First-principles data

Q: What does HSE06 on r2SCAN geometries give for an O atom (neighbours Ga at 2.03 Å (which has 5 O), In at 2.07 Å (4 O), In at 2.10 Å (5 O), In at 2.29 Å (6 O); 3.58 Å from the defect) at an O vacancy holding one H (charge 0; as H on metal; the missing O was bonded to 4 In; nearest metals In at 1.9 Å, In at 2.0 Å, In at 2.5 Å, In at 2.9 Å and In at 4.1 Å) in amorphous oxide with a metal composition of In:Ga:Zn = 10:1:1 (remark: not checked against measurements; a learned potential made the glass; it may ionize in a larger cell; this form is never the stable one in HSE06)?
A: The isotropic ¹⁷O hyperfine coupling is -36.8 MHz, the principal ¹⁷O hyperfine value (smallest in size) is -28.2 MHz, the principal ¹⁷O hyperfine value (middle in size) is -28.6 MHz and the principal ¹⁷O hyperfine value (largest in size) is -53.6 MHz.

Q: What does HSE06 on r2SCAN geometries give for an O atom (neighbours Ga at 1.84 Å (which has 4 O), Ga at 1.91 Å (5 O), Ga at 1.93 Å (3 O); 2.57 Å from the defect) at an O vacancy with one H 2.4 Å away (charge 0; as H on metal; the missing O was bonded to 2 In and 1 Ga; the metals nearest to the vacant site are Ga at 1.7 Å, In at 2.0 Å, In at 2.6 Å, In at 3.1 Å and Ga at 3.5 Å) in amorphous InGaO_x (In/Ga = 1/2) (remark: not checked against measurements; a learned potential made the glass; this form is never the stable one in HSE06)?
A: The isotropic ¹⁷O hyperfine coupling is -59.7 MHz, the principal ¹⁷O hyperfine value (smallest in size) is -49.9 MHz, the principal ¹⁷O hyperfine value (middle in size) is -50.1 MHz and the principal ¹⁷O hyperfine value (largest in size) is -79.1 MHz.